| crystal | symmetry | case | theory | remark | result |
|---|---|---|---|---|---|
| WMoRuIr | Pmmm | In substituting for Ru, 1 in 8 | DFT (PBEsol) | - | density of states within about 0.4 eV of the Fermi level 0.698 states/eV per atom |
| CaPd<sub>7</sub> | Fm-3m, cubic | - | DFT (PBEsol) | - | density of states within about 0.4 eV of the Fermi level 1.157 states/eV per atom |
| Ca<sub>2</sub>Ag<sub>4</sub>Zn<sub>3</sub>Al | P-4m2, tetragonal | neutral point defect V<sub>Ag</sub> (site 2 of 3), periodic cell with 30 atoms | DFT (PBEsol) | doubtful: it relaxed to a cell whose proportions differ from the given one's by over 8% | density of states within about 0.4 eV of the Fermi level 0.424 states/eV per atom |
| Ca<sub>4</sub>Ir | Pm-3m, cubic | point defect Fe<sub>Ir</sub>, 1/8 substitution | HISS | - | density of states within about 0.4 eV of the Fermi level 0.500 states/eV per atom; spin polarisation near the Fermi level -0.36 %; largest spin moment on one atom 3.023 μB |